{"formula": "gas-phase reaction ZrCl3(NHiPr) → ZrCl3(NH2) + propene", "xc": "transition-state theory on PBE0-D3(BJ)", "remark": "not checked against measurements", "decadic logarithm of k∞ in s⁻¹ at a temperature of 200 °C": -17.1, "decadic logarithm of k∞ in s⁻¹ at a temperature of 300 °C": -11.6, "decadic logarithm of k∞ in s⁻¹ at a temperature of 400 °C": -7.8}
{"formula": "one Ar atom on free-standing monolayer h-BN with a six-atom hole (one ring) whose 6 rim atoms each carry one H", "xc": "transition-state theory on HSE06-D3(BJ) on r²SCAN+rVV10 geometries", "remark": "not checked against measurements; rough, by a factor of ten or more; no tunnelling", "log10(k/s⁻¹) for crossing the permeation barrier, per pore, from the gas at 1 bar and 25 °C": -24.5, "log10(k/s⁻¹) for crossing the permeation barrier, per pore, from the gas at 1 bar and 400 °C": -7.4}
{"formula": "clean Ru(0001) surface", "case": "RuO4 adsorbed on a full inhibitor layer of HCOOH (bound by HCOOH → CHO2* + ½ H2; 7.6 per nm²), 1.57 nm² supercell", "xc": "r²SCAN+rVV10", "remark": "not checked against measurements", "energy of molecular adsorption, with negative values meaning bound [eV]": -1.58}
{"formula": "wurtzite-structure ZnO with 50% of its cation sites occupied by Mg", "case": "(0001) growth plane, 0% biaxial strain, disorder represented by a single quasi-random Zn24Mg24O48 supercell", "xc": "r2SCAN", "remark": "not checked against measurements", "ε11^S (static, ⊥ c)": 6.75, "static dielectric tensor component ε33 at fixed strain": 7.82}
{"formula": "decomposition step of surface-bound cyclic CH(O)CHCHCHCHCH to cyclic CCHCH(O)CHCHCH plus adsorbed H on Mo(321)", "xc": "RPBE//rev-vdW-DF2", "forward activation barrier from the adsorbed reactant [eV]": 1.43}
{"formula": "initial complex of RuOF4 with AlH3 on the gas-phase ligand-exchange pathway to RuH(O)F3 + AlH2F", "case": "calculated as a singlet", "xc": "ωB97M-V//ωB97X-D3(BJ)", "remark": "not checked against measurements", "enthalpy relative to the separated reactants at 298 K [kJ mol⁻¹]": -42.5}
{"formula": "unsupported (010) nanosheet comprising 5 cationic layers of orthorhombic Pbcn-ZrO2", "case": "Miller indices referred to a 5.0 × 5.6 × 5.2 Å cell, clean surface", "xc": "PBEsol on r²SCAN+rVV10 geometries", "remark": "not checked against measurements; the Pbcn crystal isn't quite a minimum; it may have no barrier to the lower form; only metastable", "surface energy (mean of both faces) [J m-2]": 2.40, "energy with respect to the bulk monoclinic (P21/c) phase [meV per cation]": 940.8, "absolute electrostatic potential energy difference between the vacuum regions on either side of the slab [eV]": 0.03}
{"formula": "amorphous SiO2 with 4.1 OH per nm²", "case": "reaction O-H* + SiMe3Cl → O-SiMe3* + HCl (SiMe3Cl = chlorotrimethylsilane), 1.45 nm² cell", "xc": "r²SCAN+rVV10", "remark": "this method missed its lab check on barriers; one patch of a glass that a learned potential made; the slab has a lower form", "ΔE‡ (from the adsorbed state) [eV]": 1.37, "ΔE‡ relative to the separated reactants [eV]": 0.54}
{"formula": "gaseous VMe", "case": "name: methylvanadium", "xc": "binary-encounter-Bethe (BEB) theory on Hartree-Fock orbitals with an ωB97M-V threshold", "remark": "not checked against measurements; Hartree-Fock's electronic state may differ from DFT's", "maximum total electron ionization cross section σ_max [Å²]": 7.62, "E(σ_max) for electron-impact ionization [eV]": 64}
{"formula": "GaN", "case": "Ir-for-Ga substitution (Ir(Ga)), Δμi = 0 for all elements, relative to the elemental phases", "xc": "rev-vdW-DF2 with HSE06 band edges", "remark": "not checked against measurements", "formation energy (EF = Eg/2) [eV]": 5.32, "favoured charge state with the Fermi energy at the middle of the band gap [e]": 1}
{"formula": "gaseous TaEtCl", "case": "name: chloro(ethyl)tantalum", "xc": "CCSD(T)//ωB97X-D3(BJ)", "remark": "not checked against measurements; a ground state's spin is unsure; spin-contaminated", "IE_v [eV]": 7.27, "AIE (cation rearranges) [eV]": 7.03, "electron affinity (vertical) [eV]": 0.86, "adiabatic electron affinity [eV]": 0.85}
{"formula": "gas-phase reaction MoOCl4 + HOSiH2OSiH2OH → MoO(OSiH2OSiH2OH)Cl3 + HCl", "case": "second reactant: a molecular model of a pair of neighbouring silanols; surface modeled: silica", "xc": "ωB97X-D3(BJ)", "d(Mo-Cl) for the reacting bond of reactant 1 [Å]": 2.27, "Mayer bond order of the first reactant's reacting molybdenum–chlorine bond": 1.09, "Mo partial charge in the first reactant (Hirshfeld scheme) [e]": 0.82, "H-O distance (shorter reacting bond in the second reactant) [Å]": 0.96, "H-O Mayer bond order (shorter reacting bond in the second reactant)": 0.94, "H-O distance (longer reacting bond in the second reactant) [Å]": 0.97}